Simulation summary

TiVAl₂ [I4/mmm, No. 139] by r2SCAN -> excess volume of the spin-polarised over the non-spin-polarised state 1.86 %, ΣM 0.46 %